DFT results

Formula	Case	Method	Remark	Infrared intensity per cell for polarization perpendicular to the surface [km/mol]
(101) surface of α-cristobalite SiO2 with 4.9 Q³ silanols/nm²	band of the bend of OH bonded to Si (mixed with the bend of CH bonded to two C and Hf; one mode per cell) at the reacting site after the step O-Hf(C5H5)2Cl* + H2O → O-Hf(C5H5)2(OH)* + HCl (earlier: HfCp2Cl2 binds at O-H and loses Cl as HCl), in-plane cell area of 1.6 nm²	r²SCAN+rVV10	not checked against measurements; the product may have lower forms	43
bare Si(001) slab with the (2×1) reconstruction	band of the antisymmetric stretch of H bonded to two Si (one mode per cell) at the reacting site after the step Si2H6(g) → Si2H5* + H* (at the two atoms of one dimer (bare Si and bare Ge)), in-plane cell area of 2.4 nm²	r²SCAN+rVV10	not checked against measurements; the product may have lower forms	100